formula & space group & case & functional & remark & result \\
\hline
Ta$_5$In$_3$ & Cmmm & - & PET-OMat-S (machine-learned potential) & - & K$_0$ 148 GPa \\
ScAsO$_3$ & R3m & - & LDA & - & Debye temperature from elastic wave velocities 399.5 K \\
BiGaO3 & Pcca & +1.5% biaxial strain in the (010) plane, other dimensions held & r2SCAN & - & average nearest-neighbor distance 1.924 Å; min. Ga–1NN distance 1.858 Å; largest Ga–ligand distance in the first coordination shell 1.874 Å \\
GeSi$_5$C$_2$ & Amm2 & using the SnSi$_5$C$_2$ cell parameters & PET-OMAD-S (machine-learned potential) & - & lowest optical phonon frequency at Γ (imaginary shown as negative) 91.34 cm^-1 \\
1T-vanadium diselenide & - & biaxially strained by -0.8% in the (0001) plane & LDA & doubtful & lowest optical phonon frequency at Γ (imaginary shown as negative) 154.0 cm^-1 \\
Li$_2$MgZnN$_2$ & R3m & - & CAM-B3LYP & - & calculated band gap 5.78 eV \\
InAlP$_2$ & R3m & biaxially strained by +2% in the (11$\bar{2}$0) plane & PBEsol & doubtful & static dielectric constant 12.4 \\
Mg$_4$PdSn & I422 & - & r2SCAN & - & near-Fermi-level density of states (DOS, window half-width ≈ 0.2 eV) 0.407 states/eV per atom \\
ordered Hf0.5Ti0.5Ga & P4/mmm & - & PBEsol & - & phonon contribution to the basal-plane electrical resistivity at 300 K 15.21 μΩ·cm; ρ$_{ph}$(300 K) along c 33.15 μΩ·cm; electron-phonon coupling strength λ 0.479; mean free path l$_e$ of conduction electrons at 300 K 5.661 nm \\
V3Mo5 & P4/mmm & at 4 GPa & PET-OMat-S (machine-learned potential) & - & V/N 14.6 Å³ per atom \\
Sr$_4$As$_2$O & I4mm & - & PBEsol & - & V/N 26.7 Å³ per atom \\
ZnScAlSe$_3$Te & P1 & - & r2SCAN & - & V/N 27.8 Å³ per atom \\
Ga$_5$Al$_2$P$_3$Sb$_4$ & R3m & at a pressure of 1.5 GPa & PBEsol & without LO-TO splitting & highest optical phonon frequency at Γ 442 cm^-1 \\
Hg$_3$STe$_2$ & P6$_3$mc & - & r2SCAN & without LO-TO splitting & highest optical phonon frequency at Γ 247 cm^-1 \\
ScAlPAs & R3m & +1% biaxial strain in the (11-20) plane, other dimensions held & B1WC & - & calculated minimum direct band gap 2.304 eV \\
CaV2O6 & C2/m & - & RS-DDH & - & calculated band gap 5.44 eV \\
Zr2MoRh & P4/mmm & on the lattice of Zr2MoAg & PBEsol & - & near-Fermi-level density of states (DOS, window half-width ≈ 0.2 eV) 0.891 states/eV per atom; mean Fermi speed 3.162 10⁵ m/s; Drude plasma energy ħω_p averaged over directions 4.316 eV; free-carrier plasma energy in the ab plane 4.378 eV; unscreened plasma frequency along c 4.188 eV; ρ × λ (directional average) 11.27 10⁻¹⁶ Ω m² \\
Mg2CdZnSe4 & P-42m & - & PBEsol & - & K$_0$ 53 GPa \\
Ti2W3C2N3 & P-6m2 & - & LDA & - & V/N 9.9 Å³ per atom \\
Au$_3$GeBi$_2$ & I4/mmm & - & HSE12s & - & calculated band gap 0.00 eV \\
CaRu$_2$Zn$_2$B & P4/mmm & - & HISS & - & lowest optical phonon frequency at Γ (imaginary shown as negative) 118.4 cm^-1 \\
Ge$_2$Si$_5$C & Amm2 & - & r2SCAN & - & formation enthalpy 0.28 eV/atom \\
CrB-type niobium monoboride & Cmcm & - & PBEsol+DMFT & - & largest lasting magnetic moment of any d shell in the paramagnetic regime 0.000 μB; maximum instantaneous local moment of a d shell 1.683 μB; effective mass enhancement 1.068 \\
Zr3GeO8 & I-42m & +1.5% shear strain between [001] and [110] & PBEsol & without LO-TO splitting & highest optical phonon frequency at Γ 737 cm^-1 \\